Calculated properties

Crystal; Space group; System; Functional; Remark; Result
hexagonal Cu6AlSn; P-6m2; -; GAM; -; density of states N(E) averaged over approximately EF ± 0.2 eV 0.316 states/eV per atom
monoclinic SrAg2SnS3Se; P2; -; evGW0@r²SCAN; -; "photon energy at which the absorption coefficient reaches 10 μm⁻¹ 2.890 eV; power reflection coefficient at 589 nm 21.65 %; n(589 nm) 2.740; imaginary part of the refractive index at 589 nm 0.021; n(193 nm) 2.346; imaginary part of the refractive index at 193 nm 1.690"
orthorhombic Ge3Pb5; Fmm2; -; vdW-DF3-opt1; -; density of states N(E) averaged over approximately EF ± 0.2 eV 0.263 states/eV per atom
In3AsSb2; Cm; -0.8% uniaxial strain along [010]; DFT (PBEsol); -; volume 25.2 Å³/atom
tetragonal Y4AuZn; P4/mmm; +1.2% biaxial strain in the (001) plane; DFT (PBEsol); -; "density of states N(E) averaged over approximately EF ± 0.2 eV 1.549 states/eV per atom; E(ε) − E(0) 1.959 meV/atom; ⟨σ∥⟩ (tension positive) 0.841 GPa"
Mg3Hg2SeTe4; R3m; +2% biaxial strain in the (0001) plane, other dimensions held; r2SCAN meta-GGA; -; "hole effective mass mh* harmonically averaged over directions 0.208 m₀; E(ε) − E(0) 7.539 meV/atom; ⟨σ∥⟩ (tension positive) 1.770 GPa"
trigonal FrCu3S2; P-3m1; -; r2SCAN meta-GGA; without LO-TO splitting; ω_max(Γ) 431 1/cm
tetragonal ordered In0.6Ga0.4Sb; P4/mmm; -; DFT (PBEsol); -; density of states N(E) averaged over approximately EF ± 0.2 eV 0.526 states/eV per atom
hexagonal Zr3NiLiCuAl3; P-62c; at 12 GPa; optB88-vdW; -; density of states N(E) averaged over approximately EF ± 0.4 eV 0.619 states/eV per atom
trigonal Ti2Si2MoC5; P3m1; -; r2SCAN meta-GGA; -; density of states N(E) averaged over approximately EF ± 0.2 eV 0.347 states/eV per atom
cubic Cu2Ge; Fm-3m; -; RPA@r²SCAN; -; heat of formation 0.17 eV atom⁻¹
rhombohedral Rb2Sn2O3; R-3m; +1.2% shear strain between [1-100] and [0001]; DFT (PBEsol); -; "mean nearest-neighbour (NN) spacing 2.337 angstrom; shortest O–neighbor distance in the first coordination shell 2.055 angstrom; maximum first-shell bond length around oxygen 2.057 angstrom"
tetragonal CuY2PSe2; I-4m2; -; SevenNet-0 (machine-learned potential); without LO-TO splitting; ω_max(Γ) 272 1/cm
monoclinic PdS2O5; C2/c; -1.2% biaxial strain in the (010) plane; r²SCANh; -; calculated Eg 1.87 eV
Ta2CrTe6; C2/m; -; rVV10; -; net spin moment 0.31 μ_B/atom
trigonal V2Sn3S6Se4; P3m1; +1% uniaxial strain along [11-20]; rev-vdW-DF2; doubtful: the cells may differ in a second way, such as a distortion that only some of them made, so their differences needn't come from the stated change; density of states N(E) averaged over approximately EF ± 0.4 eV 0.410 states/eV per atom